formula & space group & theory & result \\
\hline
AlLi$_{4}$KO$_{4}$ & P2$_{1}$/c & r2SCAN shifted to the HSE06 gap & RI (long-wavelength limit) 1.60; clamped-ion dielectric permittivity ε(∞) 2.55; real part of the complex refractive index at 589 nm 1.61; Δn (long-wavelength limit) 0.013; optical anisotropy Δn (589 nm) 0.015; Abbe number (ν$_{d}$) 53 \\
Sn$_{2}$InNa$_{2}$Cl$_{7}$ & Imm2 & r2SCAN+rVV10 shifted to the HSE06 gap & RI (long-wavelength limit) 2.01; clamped-ion dielectric permittivity ε(∞) 4.03; real part of the complex refractive index at 589 nm 2.15; Δn (long-wavelength limit) 0.156; optical anisotropy Δn (589 nm) 0.282; E$_{onset}$ (direct absorption, α = 1/μm) 2.68 eV \\
MgTl$_{2}$RbF$_{5}$ & Immm & r2SCAN shifted to the HSE06 gap & RI (long-wavelength limit) 1.75; clamped-ion dielectric permittivity ε(∞) 3.06; real part of the complex refractive index at 589 nm 1.79; Δn (long-wavelength limit) 0.069; optical anisotropy Δn (589 nm) 0.088; Abbe number (ν$_{d}$) 25 \\
RhMgNa$_{2}$F$_{8}$ & Cmmm & r2SCAN shifted to the HSE06 gap & RI (long-wavelength limit) 1.53; clamped-ion dielectric permittivity ε(∞) 2.36; real part of the complex refractive index at 589 nm 1.57; Δn (long-wavelength limit) 0.069; optical anisotropy Δn (589 nm) 0.080; E$_{onset}$ (direct absorption, α = 1/μm) 2.72 eV \\
Ni2ScGeO6 & P1 & r2SCAN+U shifted to the HSE06 gap & RI (long-wavelength limit) 2.31; clamped-ion dielectric permittivity ε(∞) 5.34; real part of the complex refractive index at 589 nm 2.75; Δn (long-wavelength limit) 0.389; optical anisotropy Δn (589 nm) 0.934; E$_{onset}$ (direct absorption, α = 1/μm) 2.20 eV \\
GaInBa$_{2}$O$_{5}$ & Cmc2$_{1}$ & r2SCAN shifted to the HSE06 gap & RI (long-wavelength limit) 1.92; clamped-ion dielectric permittivity ε(∞) 3.69; real part of the complex refractive index at 589 nm 1.96; Δn (long-wavelength limit) 0.050; optical anisotropy Δn (589 nm) 0.051; Abbe number (ν$_{d}$) 32 \\
C12H8N2O7S & Cc & r2SCAN+rVV10 shifted to the HSE06 gap & RI (long-wavelength limit) 1.81; clamped-ion dielectric permittivity ε(∞) 3.27; real part of the complex refractive index at 589 nm 1.87; Δn (long-wavelength limit) 0.212; optical anisotropy Δn (589 nm) 0.232; Abbe number (ν$_{d}$) 16 \\
Cs4FeO3 & P-1 & r2SCAN+U+rVV10 shifted to the HSE06 gap & RI (long-wavelength limit) 1.93; clamped-ion dielectric permittivity ε(∞) 3.71; real part of the complex refractive index at 589 nm 2.02; Δn (long-wavelength limit) 0.039; optical anisotropy Δn (589 nm) 0.058; E$_{onset}$ (direct absorption, α = 1/μm) 2.71 eV \\
CaGeF$_{4}$ & Amm2 & r2SCAN shifted to the HSE06 gap & RI (long-wavelength limit) 1.65; clamped-ion dielectric permittivity ε(∞) 2.71; real part of the complex refractive index at 589 nm 1.67; Δn (long-wavelength limit) 0.030; optical anisotropy Δn (589 nm) 0.029; Abbe number (ν$_{d}$) 39 \\
CeAcB$_{2}$O$_{6}$ & C2/c & r2SCAN+U shifted to the HSE06 gap & RI (long-wavelength limit) 1.75; clamped-ion dielectric permittivity ε(∞) 3.06; real part of the complex refractive index at 589 nm 1.76; Δn (long-wavelength limit) 0.063; optical anisotropy Δn (589 nm) 0.066; Abbe number (ν$_{d}$) 69 \\
BeLiRbH$_{4}$ & P2$_{1}$/m & r2SCAN shifted to the HSE06 gap & RI (long-wavelength limit) 1.67; clamped-ion dielectric permittivity ε(∞) 2.79; real part of the complex refractive index at 589 nm 1.70; Δn (long-wavelength limit) 0.028; optical anisotropy Δn (589 nm) 0.032; Abbe number (ν$_{d}$) 32 \\
In$_{2}$BF$_{5}$ & Cm & r2SCAN+rVV10 shifted to the HSE06 gap & RI (long-wavelength limit) 2.51; clamped-ion dielectric permittivity ε(∞) 6.28; Δn (long-wavelength limit) 1.968; optical anisotropy Δn (589 nm) 1.799; E$_{onset}$ (direct absorption, α = 1/μm) 1.50 eV; calculated optical absorption onset relative to E$_{g}$ 0.00 eV \\
TiCoI$_{6}$ & C2/m & r2SCAN+U+rVV10 shifted to the HSE06 gap & RI (long-wavelength limit) 2.59; clamped-ion dielectric permittivity ε(∞) 6.70; real part of the complex refractive index at 589 nm 3.62; Δn (long-wavelength limit) 0.210; optical anisotropy Δn (589 nm) 1.111; E$_{onset}$ (direct absorption, α = 1/μm) 1.82 eV \\
AsTeBr & P3m1 & r2SCAN+rVV10 shifted to the HSE06 gap & RI (long-wavelength limit) 3.64; clamped-ion dielectric permittivity ε(∞) 13.3; real part of the complex refractive index at 589 nm 4.76; Δn (long-wavelength limit) 0.409; optical anisotropy Δn (589 nm) 1.292; E$_{onset}$ (direct absorption, α = 1/μm) 1.56 eV \\
W$_{3}$Te$_{2}$Se$_{4}$ & P3m1 & r2SCAN shifted to the HSE06 gap + SOC & RI (long-wavelength limit) 3.57; clamped-ion dielectric permittivity ε(∞) 12.7; real part of the complex refractive index at 589 nm 4.19; Δn (long-wavelength limit) 0.793; optical anisotropy Δn (589 nm) 1.230; E$_{onset}$ (direct absorption, α = 1/μm) 1.38 eV \\
SnNiBr$_{6}$ & P$\bar{3}$1c & r2SCAN+U+rVV10 shifted to the HSE06 gap & RI (long-wavelength limit) 2.10; clamped-ion dielectric permittivity ε(∞) 4.40; real part of the complex refractive index at 589 nm 2.20; Δn (long-wavelength limit) 0.040; optical anisotropy Δn (589 nm) 0.046; Abbe number (ν$_{d}$) 12 \\
ZrLiSbS$_{4}$ & Imma & r2SCAN shifted to the HSE06 gap & RI (long-wavelength limit) 3.05; clamped-ion dielectric permittivity ε(∞) 9.28; real part of the complex refractive index at 589 nm 3.85; Δn (long-wavelength limit) 0.186; optical anisotropy Δn (589 nm) 0.935; E$_{onset}$ (direct absorption, α = 1/μm) 1.70 eV \\
Ti$_{8}$Sr$_{5}$Ba$_{3}$O$_{24}$ & P4/mmm & r2SCAN shifted to the HSE06 gap & RI (long-wavelength limit) 2.26; clamped-ion dielectric permittivity ε(∞) 5.10; real part of the complex refractive index at 589 nm 2.35; Δn (long-wavelength limit) 0.001; optical anisotropy Δn (589 nm) 0.002; Abbe number (ν$_{d}$) 17 \\
FeCoAc$_{2}$O$_{6}$ & P4/mmm & r2SCAN+U shifted to the HSE06 gap & RI (long-wavelength limit) 2.35; clamped-ion dielectric permittivity ε(∞) 5.52; real part of the complex refractive index at 589 nm 2.48; Δn (long-wavelength limit) 0.034; optical anisotropy Δn (589 nm) 0.052; Abbe number (ν$_{d}$) 12 \\
Cu$_{3}$O$_{2}$F$_{2}$ & P2$_{1}$/c & r2SCAN shifted to the HSE06 gap & RI (long-wavelength limit) 2.00; clamped-ion dielectric permittivity ε(∞) 4.00; real part of the complex refractive index at 589 nm 2.09; Δn (long-wavelength limit) 0.112; optical anisotropy Δn (589 nm) 0.145; Abbe number (ν$_{d}$) 14 \\
TcTl$_{2}$I$_{4}$Br$_{2}$ & C2/m & r2SCAN+rVV10 shifted to the HSE06 gap & RI (long-wavelength limit) 2.57; clamped-ion dielectric permittivity ε(∞) 6.61; real part of the complex refractive index at 589 nm 3.26; Δn (long-wavelength limit) 0.135; optical anisotropy Δn (589 nm) 0.454; E$_{onset}$ (direct absorption, α = 1/μm) 2.01 eV \\
Li$_{2}$GeSiS$_{4}$ & Pmn2$_{1}$ & r2SCAN shifted to the HSE06 gap & RI (long-wavelength limit) 2.45; clamped-ion dielectric permittivity ε(∞) 6.01; real part of the complex refractive index at 589 nm 2.69; Δn (long-wavelength limit) 0.470; optical anisotropy Δn (589 nm) 0.757; E$_{onset}$ (direct absorption, α = 1/μm) 2.86 eV \\
C9H14O5 & P21 & r2SCAN+rVV10 shifted to the HSE06 gap & RI (long-wavelength limit) 1.56; clamped-ion dielectric permittivity ε(∞) 2.44; real part of the complex refractive index at 589 nm 1.57; Δn (long-wavelength limit) 0.040; optical anisotropy Δn (589 nm) 0.043; Abbe number (ν$_{d}$) 73 \\
AlGd$_{3}$O$_{6}$ & Cmc2$_{1}$ & r2SCAN shifted to the HSE06 gap & RI (long-wavelength limit) 1.92; clamped-ion dielectric permittivity ε(∞) 3.67; real part of the complex refractive index at 589 nm 1.94; Δn (long-wavelength limit) 0.015; optical anisotropy Δn (589 nm) 0.016; Abbe number (ν$_{d}$) 49 \\
Cd4Al6O12Te & I-43m & r2SCAN shifted to the HSE06 gap & RI (long-wavelength limit) 1.80; clamped-ion dielectric permittivity ε(∞) 3.23; real part of the complex refractive index at 589 nm 1.84; Abbe number (ν$_{d}$) 24; E$_{onset}$ (direct absorption, α = 1/μm) 3.90 eV; calculated optical absorption onset relative to E$_{g}$ 0.03 eV \\
PdK$_{6}$As$_{2}$ & R$\bar{3}$m & r2SCAN+rVV10 shifted to the HSE06 gap & RI (long-wavelength limit) 2.71; clamped-ion dielectric permittivity ε(∞) 7.36; real part of the complex refractive index at 589 nm 2.35; Δn (long-wavelength limit) 0.641; optical anisotropy Δn (589 nm) 0.201; E$_{onset}$ (direct absorption, α = 1/μm) 0.92 eV \\
Ru$_{3}$Nb$_{2}$Ge$_{2}$ & R3m & r2SCAN shifted to the HSE06 gap & RI (long-wavelength limit) 4.84; clamped-ion dielectric permittivity ε(∞) 23.5; real part of the complex refractive index at 589 nm 6.99; Δn (long-wavelength limit) 0.080; optical anisotropy Δn (589 nm) 0.104; E$_{onset}$ (direct absorption, α = 1/μm) 1.44 eV \\
RhCuSr$_{3}$O$_{6}$ & C2/c & r2SCAN shifted to the HSE06 gap & RI (long-wavelength limit) 2.40; clamped-ion dielectric permittivity ε(∞) 5.76; Δn (long-wavelength limit) 0.523; optical anisotropy Δn (589 nm) 1.231; E$_{onset}$ (direct absorption, α = 1/μm) 1.65 eV; calculated optical absorption onset relative to E$_{g}$ 0.13 eV \\
TlMgCrF6 & Ima2 & r2SCAN+U shifted to the HSE06 gap & RI (long-wavelength limit) 1.56; clamped-ion dielectric permittivity ε(∞) 2.44; real part of the complex refractive index at 589 nm 1.58; Δn (long-wavelength limit) 0.008; optical anisotropy Δn (589 nm) 0.009; Abbe number (ν$_{d}$) 52 \\
LaC$_{2}$IO$_{6}$ & C2/c & r2SCAN shifted to the HSE06 gap & RI (long-wavelength limit) 1.84; clamped-ion dielectric permittivity ε(∞) 3.40; real part of the complex refractive index at 589 nm 1.88; Δn (long-wavelength limit) 0.316; optical anisotropy Δn (589 nm) 0.354; Abbe number (ν$_{d}$) 30 \\
Tm$_{2}$PrNa$_{3}$S$_{6}$ & C2/m & r2SCAN shifted to the HSE06 gap & RI (long-wavelength limit) 2.22; clamped-ion dielectric permittivity ε(∞) 4.91; real part of the complex refractive index at 589 nm 2.32; Δn (long-wavelength limit) 0.119; optical anisotropy Δn (589 nm) 0.147; Abbe number (ν$_{d}$) 15 \\
C14H26CuO20S2 & P-1 & r2SCAN+rVV10 shifted to the HSE06 gap & RI (long-wavelength limit) 1.64; clamped-ion dielectric permittivity ε(∞) 2.68; real part of the complex refractive index at 589 nm 1.66; Δn (long-wavelength limit) 0.236; optical anisotropy Δn (589 nm) 0.260; Abbe number (ν$_{d}$) 36 \\